First-principles data

[r2SCAN meta-GGA] V₃PdCu (I4mm): bulk modulus = 159 GPa
[r2SCAN meta-GGA] yttrium iron garnet (Y₃Fe₅O₁₂): bulk modulus = 165 GPa [measured: bulk modulus = 163.97 GPa (garnet, cubic, 293 K, adiabatic, from single-crystal elastic constants, ultrasonic pulse)]
[r2SCAN meta-GGA] CaGe₂B₂O₈ (Pnma): bulk modulus = 100 GPa
[r2SCAN meta-GGA] Ni4GaGe (Cmcm): bulk modulus = 181 GPa
[r²SCAN+U] Mg₃MnO₄ (C2/m): bulk modulus = 164 GPa
[r2SCAN meta-GGA] LuRu3B2 (P6/mmm): bulk modulus = 243 GPa
[r²SCAN+rVV10] Ag2CdGeS4 (I-4): bulk modulus = 61 GPa
[r²SCAN+rVV10] La₅Sb₃ (P6₃/mcm): bulk modulus = 56 GPa
[r²SCAN+rVV10] CaCrTeO₆ (P312): bulk modulus = 117 GPa
[r2SCAN meta-GGA] Zr₃Mn₄Ge₄ (Immm): bulk modulus = 110 GPa
[r2SCAN meta-GGA] NbNi2Ir (Pmmn): bulk modulus = 258 GPa
[r²SCAN+rVV10] Hf₃Se₅ (P31m): bulk modulus = 29 GPa
[r2SCAN meta-GGA] MnCo₂Al₄ (I4/mmm): bulk modulus = 129 GPa
[r2SCAN meta-GGA] CaCu5-type GdFe₅: bulk modulus = 118 GPa
[r²SCAN+U] Mg4Mn5Te3O18 (C2/c): bulk modulus = 117 GPa
[r2SCAN meta-GGA] Co8Cu (I4/mmm): bulk modulus = 205 GPa
[r2SCAN meta-GGA] silicocarnotite-type Ca₃Y₂Si₃O₁₂: bulk modulus = 107 GPa
[r2SCAN meta-GGA] ZrMnAl (Amm2): bulk modulus = 98 GPa
[r2SCAN meta-GGA] CaSiF6 (R-3): bulk modulus = 12 GPa
[r2SCAN meta-GGA] FePd7 (Fm-3m): bulk modulus = 187 GPa
[r2SCAN meta-GGA] Pd₉ZnSb₂ (P4/mmm): bulk modulus = 165 GPa
[r2SCAN meta-GGA] RbRu2S2 (I4/mmm): bulk modulus = 69 GPa
[r2SCAN meta-GGA] NdNiSi2 (Cmcm): bulk modulus = 122 GPa
[r2SCAN meta-GGA] CaLu₂O₄ (Cmcm): bulk modulus = 143 GPa